When the etch step (*Si)2(*SiH)Si(NH2) + HF(g) + H2O(g) → (*Si)(*SiH)SiF(NH2) + *SiH + H2O(g) (HF breaking the Si-Si back bond, with H2O as the proton's relay) on dimerized Si(100)-(2×1) with one NH₂ at the same end of every dimer in the row and one H at the opposite end (periodic slab with a lateral area of 1.18 nm²) is calculated with rev-vdW-DF2//r²SCAN+rVV10 (remark: r2SCAN+rVV10 missed its lab check on barriers), the activation energy from the adsorbed state is 1.97 eV.
We ran r²SCAN ΔSCF on r²SCAN+rVV10 geometries on a Co atom (in C6H5CoO; bonded to 6 C, and to 2 Pd of the surface) of the adsorbed product of the step CoCp(CO)2 → Co(C5H5)(CO)* + CO* on adsorbate-free Pd(111) (θ = 0.95 nm⁻²) (remark: not checked against measurements; may be in another magnetic state; the product may have lower forms; less sure for a transition metal in a compound) and found that its core-level Co 2p3/2 binding-energy shift (relative to Co bonded to 7 C in gaseous CoCp(CO)2, after adding the adsorbate-free surface's work function) is -2.67 eV, its initial-state part of the Co 2p3/2 shift (relative to Co bonded to 7 C in gaseous CoCp(CO)2, after adding the adsorbate-free surface's work function) is 0.72 eV and its final-state (screening) part of the Co 2p3/2 shift (relative to Co bonded to 7 C in gaseous CoCp(CO)2, after adding the adsorbate-free surface's work function) is -3.39 eV.
When Co interstitial in a-Na₂Si₂O₅ (total cell charge 0, mean over cells of the lowest-energy site) is calculated with r2SCAN (remark: this method missed its lab check; a learned potential made the glass), the distance from Co to its nearest neighbor is 1.83 Å.
When N on O's site next to Ti on Hf's site in HfZrO4 (Pc) (polar orthorhombic phase, Hf and Zr in alternate (001) planes, charge 0, spin 1/2, on the O site with 2 Hf and 1 Zr at a mean 2.11 Å, about C1 symmetry) is calculated with PBEsol on HSE06 geometries (remark: this charge is never the stable one), the integrated spin density summed over all Hf sites is 0.00 electrons, the integrated spin density summed over all N sites is 0.74 electrons, the integrated spin density summed over all O sites is 0.27 electrons, the integrated spin density summed over all Ti sites is -0.01 electrons and the integrated spin density summed over all Zr sites is 0.00 electrons.
We ran RPBE ΔSCF on r²SCAN+rVV10 geometries on an F atom (bonded to C, and to Mo of the surface; one of 2 alike) of intact adsorbed CF3 on adsorbate-free Mo(110) (θ = 0.89 nm⁻²) (remark: its lab check passed, but had no case like this) and found that its F 1s binding energy (referenced to the Fermi level, calibrated to one measured line) is 686.27 eV.
We ran PBEsol on Sr- and W-codoped o-Hf₀.₅Zr₀.₅O₂ (Pca2₁), Sr at 3.12% and W at 3.12% of the cation sublattice (fully relaxed, single Hf₁₅Zr₁₅SrWO₆₄ SQS) and found that its mean static dielectric constant at fixed strain is 25.5, its static dielectric constant for E ∥ a (long axis), clamped cell is 22.3, its b-axis static k value at fixed strain is 28.0 and its static relative permittivity ε_r along the polar c-axis at constant strain is 26.2.
We ran r2SCAN on an O atom (bonded to 3 Ga; 3.18 Å from the defect) at an O vacancy (charge +2; the missing O was bonded to 3 Ga; nearest metals Ga at 1.6 Å, Ga at 2.4 Å, Ga at 3.1 Å, In at 3.3 Å and Ga at 3.6 Å) in amorphous In-Ga oxide (In:Ga = 1:5) (remark: not checked against measurements; a learned potential made the glass; includes a lasting rearrangement of the glass; without the cell's charged background, about 0.2 eV higher per unit of positive charge; with the core hole its sign may differ) and found that its initial-state O 1s core-level shift (CLS) from the mean O binding energy in the defect-free film is 0.50 eV and its initial-state contribution to the O 1s binding energy shift, referenced to the same atom with no defect present is -0.32 eV.
We ran r2SCAN on an In atom (bonded to 5 O; to 6 O without the defect; 2.56 Å from the defect) at an O vacancy (charge 0; the missing O was bonded to 2 In and 2 Zn; nearest metals Zn at 1.5 Å, Zn at 1.6 Å, In at 2.3 Å, In at 2.6 Å and Zn at 2.9 Å) in a-In-Zn-O (cation ratio In:Zn = 1:2) (remark: not checked against measurements; a learned potential made the glass; with the core hole its sign may differ) and found that its initial-state In 1s core-level shift (CLS) from the mean In binding energy in the defect-free film is 0.12 eV and its initial-state contribution to the In 1s binding energy shift, referenced to the same atom with no defect present is 0.24 eV.
When an Al interstitial in wurtzite aluminum nitride (P6₃mc) (spin-polarized, total moment 1 μB at charge state 0 and 0 μB at charge state -1, not the lowest-energy structure but a metastable one at charge state 0) is calculated with HSE06 (remark: such values missed their lab check), the Franck–Condon shift d_FC in charge state 0, from the geometry of charge state -1 is 0.94 eV, the S (q = 0, from the q = -1 geometry) is 33, the effective phonon frequency ħΩ for charge state 0 in the 0/-1 configuration coordinate diagram is 24 meV, the Franck–Condon shift d_FC in charge state -1, from the geometry of charge state 0 is 0.89 eV, the S (q = -1, from the q = 0 geometry) is 32 and the effective phonon frequency ħΩ for charge state -1 in the 0/-1 configuration coordinate diagram is 23 meV.
We ran HISS on a complex of H in an interstitial position and Ga at the Al position in α-alumina (total magnetization (μB): 0 for q = -1, 1 for q = -2) (remark: such barriers missed their lab check, and real ones can be far lower) and found that its classical electron-capture energy barrier from the crossing of the configuration-coordinate curves, initial charge -1 is 0.15 eV.
When antipolar orthorhombic (Pbca) Hf0.5Zr0.5O2 with Ba on 3.12% of the cation sites and W on 3.12% of the cation sites (stress-free, one quasi-random Hf15Zr15BaWO64 cell) is calculated with r²SCAN+rVV10 (remark: not checked against measurements), the shortest pseudocubic lattice parameter is 5.033 Å, the intermediate pseudocubic lattice constant is 5.087 Å and the largest of the three pseudocubic cell lengths is 5.253 Å.
We ran HSE06 on Si on C's site next to interstitial C in 4H-SiC (P63mc) (4H polytype, charge +1, spin 1/2, on the quasi-cubic site of C, about Cs symmetry, nucleus: C with 1 C at 1.43 Å and 3 Si at 1.80 to 1.91 Å, part of the defect and with the most spin) (remark: this charge is never the stable one) and found that its carbon-13 contact hyperfine coupling is 68.7 MHz, its axial component b of the carbon-13 hyperfine tensor (A∥ = a + 2b) is 55.7 MHz, its atomic spin population (Voronoi partitioning) is 0.561 electrons, its atomic s spin population ρ_s (PAW sphere) is 0.020 electrons and its integrated p spin density inside the atomic PAW sphere is 0.308 electrons.